Simulation summary

| crystal | symmetry | functional | result |
|---|---|---|---|
| ZrSnS3 | #11 | r2SCAN+rVV10 shifted to the HSE06 gap | direct-transition absorption coefficient α(589 nm) 23 per μm |
| CsAg5Cl8 | #2 | r2SCAN+rVV10 shifted to the HSE06 gap | direct-transition absorption coefficient α(589 nm) 13 per μm |
| CsI2 | C2/m | r2SCAN+rVV10 shifted to the HSE06 gap | direct-transition absorption coefficient α(589 nm) 51 per μm |
| AgMgCr2O8 | C2/m | r2SCAN shifted to the HSE06 gap | direct-transition absorption coefficient α(589 nm) 15 per μm |
| BaIrSbO6 | #149 | r2SCAN shifted to the HSE06 gap | direct-transition absorption coefficient α(589 nm) 14 per μm |
| C20H11N3 | #2 | r2SCAN+rVV10 shifted to the HSE06 gap | direct-transition absorption coefficient α(589 nm) 8.5 per μm |
| Li2CuScO4 | I-4m2 | r2SCAN shifted to the HSE06 gap | direct-transition absorption coefficient α(589 nm) 27 per μm |
| C15H11Br2CuN2O | #2 | r2SCAN+rVV10 shifted to the HSE06 gap | direct-transition absorption coefficient α(589 nm) 13 per μm |
| BaSeS | #66 | r2SCAN+rVV10 shifted to the HSE06 gap | direct-transition absorption coefficient α(589 nm) 9.8 per μm |
| KFe2Br8 | #12 | r2SCAN+U+rVV10 shifted to the HSE06 gap | direct-transition absorption coefficient α(589 nm) 5.5 per μm |
| Mo(SO4)2 | #2 | r2SCAN+U+rVV10 shifted to the HSE06 gap | direct-transition absorption coefficient α(589 nm) 6.2 per μm |
| K3CuGe4 | #59 | r2SCAN shifted to the HSE06 gap | direct-transition absorption coefficient α(589 nm) 18 per μm |
| La3CuSe6 | #11 | r2SCAN+rVV10 shifted to the HSE06 gap | direct-transition absorption coefficient α(589 nm) 18 per μm |
| K2UOS3 | #71 | r2SCAN+rVV10 shifted to the HSE06 gap | direct-transition absorption coefficient α(589 nm) 13 per μm |
| RbLuNiS3 | #11 | r2SCAN+rVV10 shifted to the HSE06 gap | direct-transition absorption coefficient α(589 nm) 5.3 per μm |
| ZnV3O8 | #8 | r2SCAN+U shifted to the HSE06 gap | direct-transition absorption coefficient α(589 nm) 20 per μm |
| Cs2N2Br | #12 | r2SCAN+rVV10 shifted to the HSE06 gap | direct-transition absorption coefficient α(589 nm) 26 per μm |
| Zr2AtCl5 | #38 | r2SCAN+rVV10 shifted to the HSE06 gap | direct-transition absorption coefficient α(589 nm) 19 per μm |
| RbAlH2 | #62 | r2SCAN shifted to the HSE06 gap | direct-transition absorption coefficient α(589 nm) 9.8 per μm |
| KAg2ReBr8 | #2 | r2SCAN+rVV10 shifted to the HSE06 gap | direct-transition absorption coefficient α(589 nm) 6.8 per μm |
| CsLiTiSe3 | Cmcm | r2SCAN+rVV10 shifted to the HSE06 gap | direct-transition absorption coefficient α(589 nm) 4.1 per μm; maximum theoretical PV efficiency for a 0.5-micrometer-thick absorber (direct absorption only) 19.3 % |
| CrSeBr | #59 | r2SCAN+rVV10 shifted to the HSE06 gap | direct-transition absorption coefficient α(589 nm) 11 per μm |
| Y2OCl3 | #12 | r2SCAN+rVV10 shifted to the HSE06 gap | direct-transition absorption coefficient α(589 nm) 18 per μm |
| MnBr3 | #2 | r2SCAN+U+rVV10 shifted to the HSE06 gap | direct-transition absorption coefficient α(589 nm) 36 per μm |